Simulation summary

HSE06 + SOC predicts that holes in SrMgGe2O6 (space group C2/c) (remark: The holes are so heavy that they may hop rather than move in bands, which the calculation assumes) has a thermopower S with 1e+18 carriers/cm³ at 600 K of 818 uV/K, a thermopower S with 1e+19 carriers/cm³ at 600 K of 619 uV/K, a thermopower S with 1e+20 carriers/cm³ at 600 K of 421 uV/K and a thermopower S with 1e+21 carriers/cm³ at 600 K of 221 uV/K. HSE06 + SOC predicts that hole transport in ordered Cs$_{0.5}$Li$_{0.5}$F (space group C2/c, #15) (remark: The holes are so heavy that they may hop rather than move in bands, which the calculation assumes) has a thermopower S with 1e+18 carriers/cm³ at 600 K of 874 uV/K, a thermopower S with 1e+19 carriers/cm³ at 600 K of 676 uV/K, a thermopower S with 1e+20 carriers/cm³ at 600 K of 477 uV/K and a thermopower S with 1e+21 carriers/cm³ at 600 K of 280 uV/K. r2SCAN + SOC predicts that conduction electrons in eitelite Na$_2$MgC$_2$O$_6$ has a thermopower S with 1e+18 carriers/cm³ at 600 K of -616 uV/K, a thermopower S with 1e+19 carriers/cm³ at 600 K of -418 uV/K, a thermopower S with 1e+20 carriers/cm³ at 600 K of -227 uV/K and a thermopower S with 1e+21 carriers/cm³ at 600 K of -79 uV/K. HSE06 + SOC predicts that conduction electrons in YLa$_2$SbO$_7$ (space group Imma, #74) has a thermopower S with 1e+18 carriers/cm³ at 600 K of -495 uV/K, a thermopower S with 1e+19 carriers/cm³ at 600 K of -300 uV/K and a thermopower S with 1e+20 carriers/cm³ at 600 K of -127 uV/K. HSE06 + SOC gives conduction electrons in layered perovskite Nb$_2$Sr$_2$O$_7$ (space group Cmc2$_1$, #36) a thermopower S with 1e+18 carriers/cm³ at 600 K of -634 uV/K, a thermopower S with 1e+19 carriers/cm³ at 600 K of -436 uV/K, a thermopower S with 1e+20 carriers/cm³ at 600 K of -245 uV/K and a thermopower S with 1e+21 carriers/cm³ at 600 K of -105 uV/K. r2SCAN + SOC predicts that hole transport in MoYN$_3$ (space group P2$_1$/m, #11) has a thermopower S with 1e+18 carriers/cm³ at 600 K of 724 uV/K, a thermopower S with 1e+19 carriers/cm³ at 600 K of 526 uV/K, a thermopower S with 1e+20 carriers/cm³ at 600 K of 330 uV/K and a thermopower S with 1e+21 carriers/cm³ at 600 K of 153 uV/K. HSE06 + SOC gives conduction electrons in Sn$_2$Ba (space group P$\bar{3}$m1, #164) a thermopower S with 1e+18 carriers/cm³ at 600 K of 28 uV/K, a thermopower S with 1e+19 carriers/cm³ at 600 K of 13 uV/K, a thermopower S with 1e+20 carriers/cm³ at 600 K of -111 uV/K and a thermopower S with 1e+21 carriers/cm³ at 600 K of -75 uV/K. r2SCAN + SOC predicts that hole transport in GaRh$_2$Nb$_2$Sb (space group I$\bar{4}$2d, #122) (remark: The undoped crystal's own electrons and holes change the coefficient by 10 μV/K or more up to 10¹⁸ per cm³ at 600 K and up to 10¹⁹ at 900 K, and the second set's often at heavier doping and lower temperature too. Those values, of which some even have their sign reversed, hang on the gap, and on giving electrons and holes the same relaxation time. HSE06 gives these bands a gap of 0.91 eV) has a thermopower S with 1e+18 carriers/cm³ at 600 K of 400 uV/K, a thermopower S with 1e+19 carriers/cm³ at 600 K of 393 uV/K, a thermopower S with 1e+20 carriers/cm³ at 600 K of 213 uV/K and a thermopower S with 1e+21 carriers/cm³ at 600 K of 103 uV/K. r2SCAN + SOC predicts that hole transport in tetragonal WCaO$_4$ has a thermopower S with 1e+18 carriers/cm³ at 600 K of 809 uV/K, a thermopower S with 1e+19 carriers/cm³ at 600 K of 611 uV/K, a thermopower S with 1e+20 carriers/cm³ at 600 K of 413 uV/K and a thermopower S with 1e+21 carriers/cm³ at 600 K of 222 uV/K. r2SCAN + SOC predicts that hole transport in MgBa$_2$P$_2$ (space group Cmc2$_1$, #36) has a thermopower S with 1e+18 carriers/cm³ at 600 K of 599 uV/K, a thermopower S with 1e+19 carriers/cm³ at 600 K of 403 uV/K, a thermopower S with 1e+20 carriers/cm³ at 600 K of 223 uV/K and a thermopower S with 1e+21 carriers/cm³ at 600 K of 99 uV/K. r2SCAN + SOC predicts that conduction electrons in Al$_5$P$_3$Se$_3$ (space group Pmm2, #25) has a thermopower S with 1e+18 carriers/cm³ at 600 K of -519 uV/K, a thermopower S with 1e+19 carriers/cm³ at 600 K of -326 uV/K, a thermopower S with 1e+20 carriers/cm³ at 600 K of -163 uV/K and a thermopower S with 1e+21 carriers/cm³ at 600 K of -56 uV/K. r2SCAN + SOC gives hole transport in WV$_2$O$_8$ (space group Cm, #8) a thermopower S with 1e+18 carriers/cm³ at 600 K of 747 uV/K, a thermopower S with 1e+19 carriers/cm³ at 600 K of 549 uV/K, a thermopower S with 1e+20 carriers/cm³ at 600 K of 352 uV/K and a thermopower S with 1e+21 carriers/cm³ at 600 K of 170 uV/K. HSE06 + SOC predicts that conduction electrons in WTe$_2$ (space group P$\bar{6}$m2, #187) has a thermopower S with 1e+18 carriers/cm³ at 600 K of -661 uV/K, a thermopower S with 1e+19 carriers/cm³ at 600 K of -464 uV/K, a thermopower S with 1e+20 carriers/cm³ at 600 K of -273 uV/K and a thermopower S with 1e+21 carriers/cm³ at 600 K of -108 uV/K. HSE06 + SOC gives conduction electrons in melilite-type ZnBa$_2$Ge$_2$O$_7$ a thermopower S with 1e+18 carriers/cm³ at 600 K of -463 uV/K, a thermopower S with 1e+19 carriers/cm³ at 600 K of -268 uV/K and a thermopower S with 1e+20 carriers/cm³ at 600 K of -104 uV/K. r2SCAN + SOC predicts that conduction electrons in MgK$_6$O$_4$ (space group P6$_3$mc, #186) has a thermopower S with 1e+18 carriers/cm³ at 600 K of -514 uV/K, a thermopower S with 1e+19 carriers/cm³ at 600 K of -318 uV/K, a thermopower S with 1e+20 carriers/cm³ at 600 K of -140 uV/K and a thermopower S with 1e+21 carriers/cm³ at 600 K of -32 uV/K. HSE06 predicts that holes in β′-As2Te3 (space group P21/m) has a thermopower S with 1e+18 carriers/cm³ at 600 K of 566 uV/K, a thermopower S with 1e+19 carriers/cm³ at 600 K of 420 uV/K, a thermopower S with 1e+20 carriers/cm³ at 600 K of 233 uV/K and a thermopower S with 1e+21 carriers/cm³ at 600 K of 95 uV/K. r2SCAN + SOC predicts that hole transport in TeO$_3$ (space group Pnna, #52) has a thermopower S with 1e+18 carriers/cm³ at 600 K of 754 uV/K, a thermopower S with 1e+19 carriers/cm³ at 600 K of 556 uV/K, a thermopower S with 1e+20 carriers/cm³ at 600 K of 359 uV/K and a thermopower S with 1e+21 carriers/cm³ at 600 K of 174 uV/K. HSE06 + SOC gives hole transport in VSrAsO$_6$ (space group P$\bar{3}$1c, #163) (remark: The holes are so heavy that they may hop rather than move in bands, which the calculation assumes) a thermopower S with 1e+18 carriers/cm³ at 600 K of 858 uV/K, a thermopower S with 1e+19 carriers/cm³ at 600 K of 660 uV/K, a thermopower S with 1e+20 carriers/cm³ at 600 K of 462 uV/K and a thermopower S with 1e+21 carriers/cm³ at 600 K of 265 uV/K. HSE06 + SOC gives electrons in ZnTa2O6 (space group P42/mnm) a thermopower S with 1e+18 carriers/cm³ at 600 K of -746 uV/K, a thermopower S with 1e+19 carriers/cm³ at 600 K of -547 uV/K, a thermopower S with 1e+20 carriers/cm³ at 600 K of -349 uV/K and a thermopower S with 1e+21 carriers/cm³ at 600 K of -156 uV/K. r2SCAN + SOC gives hole transport in InCu$_2$BSe$_4$ (space group I$\bar{4}$, #82) (remark: The undoped crystal's own electrons and holes change the coefficient by 10 μV/K or more up to 10¹⁸ per cm³ at 900 K, and the second set's often at heavier doping and lower temperature too. Those values hang on the gap, and on giving electrons and holes the same relaxation time. r2SCAN usually makes a gap too narrow. HSE06 gives these bands a gap of 1.63 eV) a thermopower S with 1e+18 carriers/cm³ at 600 K of 728 uV/K, a thermopower S with 1e+19 carriers/cm³ at 600 K of 531 uV/K, a thermopower S with 1e+20 carriers/cm³ at 600 K of 336 uV/K and a thermopower S with 1e+21 carriers/cm³ at 600 K of 162 uV/K. HSE06 + SOC gives conduction electrons in KRbS (space group Pnma, #62) a thermopower S with 1e+18 carriers/cm³ at 600 K of -435 uV/K, a thermopower S with 1e+19 carriers/cm³ at 600 K of -242 uV/K and a thermopower S with 1e+20 carriers/cm³ at 600 K of -86 uV/K. HSE06 + SOC predicts that conduction electrons in Ge$_3$Se$_2$S (space group C2/m, #12) has a thermopower S with 1e+18 carriers/cm³ at 600 K of 4 uV/K, a thermopower S with 1e+19 carriers/cm³ at 600 K of -276 uV/K, a thermopower S with 1e+20 carriers/cm³ at 600 K of -163 uV/K and a thermopower S with 1e+21 carriers/cm³ at 600 K of -61 uV/K. r2SCAN + SOC predicts that hole transport in ScSbO$_4$ (space group Cmmm, #65) has a thermopower S with 1e+18 carriers/cm³ at 600 K of 658 uV/K, a thermopower S with 1e+19 carriers/cm³ at 600 K of 460 uV/K, a thermopower S with 1e+20 carriers/cm³ at 600 K of 266 uV/K and a thermopower S with 1e+21 carriers/cm³ at 600 K of 105 uV/K. HSE06 + SOC gives hole transport in Th$_2$O$_9$P$_2$ (space group Cmce, #64) a thermopower S with 1e+18 carriers/cm³ at 600 K of 728 uV/K, a thermopower S with 1e+19 carriers/cm³ at 600 K of 530 uV/K, a thermopower S with 1e+20 carriers/cm³ at 600 K of 334 uV/K and a thermopower S with 1e+21 carriers/cm³ at 600 K of 154 uV/K.